DFT results

* CdSn₃O₄ in Amm2, two-dimensional structure, 1 monolayer: PBE+D3(BJ) mean distance to the nearest neighbour 2.189 Å, height between the outermost atoms 2.301 Å, lattice constant a 4.234 Å, lattice constant b 7.303 Å